Computed values

[r²SCAN] interstitial H in amorphous InGaZnO4 of low density (5.24 g/cm³), charge +1, as a hydroxyl whose O is bonded to Zn at 1.97 Å, In at 2.12 Å, In at 2.49 Å, with the next O 2.35 Å from H (remark: a learned potential made the glass; this method's wavenumbers just missed their lab check): harmonic O-H stretch wavenumber = 3588 cm-1, O-H bond length = 0.975 Å, Bader charge of H = 0.60 e
[r²SCAN] H interstitial in amorphous In-Zn-O (In:Zn = 2:1), charge -1 (hydroxyl), O–Zn bond lengths 1.98 and 2.19 Å, O–In 2.28 Å, H to next O 2.01 Å (remark: a learned potential made the glass; this method's wavenumbers just missed their lab check): harmonic O-H stretch wavenumber = 3517 cm-1, O-H bond length = 0.976 Å, Bader charge of H = 0.60 e
[r²SCAN] a-In-Ga-Zn-O (In:Ga:Zn = 4:2:3) containing an H_i defect, charge state q = +1, hydroxyl with r(O–Zn) = 2.09 Å, r(O–In) = 2.18, 2.34 Å and r(H···O) = 1.71 Å to the next O (remark: a learned potential made the glass; this method's wavenumbers just missed their lab check): harmonic O-H stretch wavenumber = 3140 cm-1, O-H bond length = 0.994 Å, Bader charge of H = 0.61 e
[r²SCAN] interstitial H in amorphous In-Zn oxide (In:Zn = 5:1), charge -1, as a hydroxyl whose O is bonded to In at 2.13 Å, In at 2.42 Å, In at 2.50 Å, In at 2.62 Å, with the next O 1.53 Å from H (remark: a learned potential made the glass; this method's wavenumbers just missed their lab check): harmonic O-H stretch wavenumber = 2686 cm-1, O-H bond length = 1.014 Å, Bader charge of H = 0.61 e
[r²SCAN] interstitial H in amorphous In-Ga-Zn oxide (In:Ga:Zn = 10:1:1), charge +1, as a hydroxyl whose O is bonded to Zn at 2.12 Å, In at 2.19 Å, In at 2.20 Å, with the next O 2.13 Å from H (remark: a learned potential made the glass; this method's wavenumbers just missed their lab check): harmonic O-H stretch wavenumber = 3450 cm-1, O-H bond length = 0.982 Å, Bader charge of H = 0.61 e
[r²SCAN] interstitial H in amorphous Ga-Zn oxide (Ga:Zn = 1:1), charge -1, as a hydroxyl whose O is bonded to Ga at 1.93 Å, Zn at 2.04 Å, with the next O 1.69 Å from H (remark: a learned potential made the glass; this method's wavenumbers just missed their lab check): harmonic O-H stretch wavenumber = 3302 cm-1, O-H bond length = 0.984 Å, Bader charge of H = 0.62 e
[r²SCAN] interstitial H in amorphous In-Ga-Zn oxide (In:Ga:Zn = 1:1:2), charge -1, as a hydroxyl whose O is bonded to Ga at 1.88 Å, In at 2.15 Å, with the next O 2.61 Å from H (remark: a learned potential made the glass; this method's wavenumbers just missed their lab check): harmonic O-H stretch wavenumber = 3740 cm-1, O-H bond length = 0.966 Å, Bader charge of H = 0.59 e
[r²SCAN] interstitial H in amorphous In-Ga oxide (In:Ga = 1:1), charge +1, as a hydroxyl whose O is bonded to Ga at 2.04 Å, In at 2.09 Å, with the next O 1.73 Å from H (remark: a learned potential made the glass; this method's wavenumbers just missed their lab check): harmonic O-H stretch wavenumber = 3344 cm-1, O-H bond length = 0.982 Å, Bader charge of H = 0.61 e
[r²SCAN] H interstitial in amorphous In-Ga-O (In:Ga = 2:1), charge -1, hydroxyl O bonded to In at 2.16 and 2.21 Å, next O at 2.02 Å from H (remark: a learned potential made the glass; this method's wavenumbers just missed their lab check): harmonic O-H stretch wavenumber = 3612 cm-1, O-H bond length = 0.971 Å, Bader charge of H = 0.60 e
[r²SCAN] H interstitial in amorphous In-Zn-O (In:Zn = 1:3), -1 charge, hydroxyl H on an O linked to Zn at 1.97, 2.17, 2.37 Å, next O at 1.67 Å from H (remark: a learned potential made the glass; this method's wavenumbers just missed their lab check): harmonic O-H stretch wavenumber = 3265 cm-1, O-H bond length = 0.985 Å, Bader charge of H = 0.60 e